DFT results

Q: What does DFT-r2SCAN give for the neutral oxygen vacancy (V(O)) (next to 1 Si) in HfZrSiGeO8 (I-4m2) (36-atom supercell, referenced to the pure elements) (remark: doubtful: it includes the strain energy of another functional's geometry)?
A: The E_form is 6.10 eV.

Task: estimate the MS2 result for K4TaNb3S12 (R3m) (remark: doubtful: the cell and its end members may not have kept one structure).
Answer: E_mix (ref. KNbS3 and KTaS3, both R3m) -0.211 meV per atom

Q: What does DFT-PBE give for RuFe2Ni(110) surface (P4/mmm) (thickness t = 4.2 Å) (remark: doubtful: the cells may differ in a second way, such as a distortion that only some of them made, so their differences needn't come from the stated change)?
A: The magnetic moment is 1.50 μB/atom.

Q: What does rVV10 give for the neutral molybdenum vacancy (V(Mo)) (next to 6 Se) in MoSSe (P-6m2) (24-atom supercell, referenced to the pure elements)?
A: The E_form is 4.43 eV.

Q: What does DFT-PBE give for the (10-10) surface of hcp Co (P63/mmc) (12.8 Å film)?
A: The near-Fermi-level density of states (DOS, window half-width ≈ 0.2 eV) is 0.894 states/eV per atom, the spin polarisation near the Fermi level is -64.43 % and the largest local magnetic moment (spin contribution) is 1.787 Bohr magnetons.

Q: What does PET-OMat-S+D3(BJ) (machine-learned potential) give for In3Ga3Se4Te2 (Cm)?
A: The V/N is 28.8 Å³/atom.

Q: What does DFT-r2SCAN give for β-tin-type indium monoantimonide(100) surface (I-4m2) (thickness t = 9.0 Å)?
A: The surface formation energy is 0.39 J/m^2.

Task: estimate the PET-OMat-S (machine-learned potential) result for Ni2GeSi (Pmc21) (remark: without LO-TO splitting).
Answer: maximum zone-center phonon frequency (no LO-TO splitting) 363 cm-1

Q: What does PET-MAD-S 1.6 (machine-learned potential) give for Sn2AuAg4In5 (Cm)?
A: The V/N is 22.4 Å³/atom.

Q: What does DFT-PBE give for Mg4Ag5Cd (P4/mmm)?
A: The near-Fermi-level density of states (DOS, window half-width ≈ 0.2 eV) is 0.281 states/eV per atom.

Q: What does LAK give for Y3C2I (P-3m1)?
A: The computed largest gap near EF is 0.777 eV and the computed energy separation between the highest filled and lowest empty states is 0.777 eV.

Q: What does DFT (LDA) give for a neutral platinum-on-germanium antisite defect (Pt(Ge)) in Pt6Ge2Si (P31m) (27-atom simulation cell)?
A: The near-Fermi-level density of states (DOS, window half-width ≈ 0.4 eV) is 0.399 states/eV per atom.

Task: estimate the vdW-DF-C09 result for α-nickel sulphide(10-10) surface (thickness t = 5.9 Å).
Answer: work function φ 5.33 eV

Task: estimate the WC result for Co3ZnSi5(11-20) surface (P3m1) (thickness t = 7.6 Å).
Answer: work function φ 4.46 eV

Q: What does PBE0@PBE give for germanium replacing silicon (Ge(Si)) in alpha-cristobalite silicon(IV) oxide (P41212) (1 out of 8)?
A: The computed largest gap near EF is 7.806 eV and the computed energy separation between the highest filled and lowest empty states is 7.806 eV.
In the lab, undoped SiO2 (phase not stated) shows a band gap of 9.0 eV (indirect).

Task: estimate the HSE06@PBE result for the (100) surface of Ba2ZrS4 (I4/mmm) (9.9 Å film).
Answer: E_vac − E_CBM 2.80 eV

Q: What does DFT-PBEsol give for α-sodium aluminum dioxide (R-3m)?
A: The lattice parameter a is 2.873 Å, the c-axis length is 15.90 Å, the ρ is 3.591 g/cm^3, the average nearest-neighbour interatomic distance is 2.039 Å and the minimum distance between any two atoms is 1.940 Å.
Measurements on NaAlO2 (R-3m) find a = 2.868, c = 15.88 Å (α-NaFeO2 type, high-pressure form, synthesised at 110 kbar and 900 C) and a density of 3.61 g/cm³ (α-NaFeO2 type, high-pressure form, synthesised at 110 kbar and 900 C).

Q: What does MACE-MPA-0 (machine-learned potential) give for a neutral O vacancy (site 2 of 2) in Pb3O4 (P42/mbc) (28-atom cell, O-rich)?
A: The E_form is 2.46 eV.

Task: estimate the DFT-r2SCAN result for GaAlAsSb(11-20) surface (R3m) (thickness t = 10.6 Å).
Answer: E_vac − E_CBM 4.28 eV

Q: What does DFT-PBEsol give for InGaNSb(11-20) surface (R3m) (thickness t = 5.8 Å) (remark: doubtful)?
A: The near-Fermi-level density of states (DOS, window half-width ≈ 0.2 eV) is 0.139 states/eV per atom.

Q: What does DFT-PBEsol give for orthorhombic perovskite scandium orthoaluminate(001) surface (thickness t = 4.9 Å)?
A: The ionization energy is 6.21 eV.

Task: estimate the PBE+D3(BJ) result for Sb substituting for Te in TaMo3S6Te2 (P-6m2) (1 in 6).
Answer: near-Fermi-level density of states (DOS, window half-width ≈ 0.4 eV) 0.276 states/eV per atom

Q: What does DFT-PBE give for LiCuHf2Se5 (Cmcm)?
A: The CBM effective mass is 0.51 m_0.

Task: estimate the DFT-PBEsol result for a (111) film of YIn3 (about 10 Å thick, with Mg for the outermost In) (remark: doubtful).
Answer: near-Fermi-level density of states (DOS, window half-width ≈ 0.2 eV) 0.785 states/eV per atom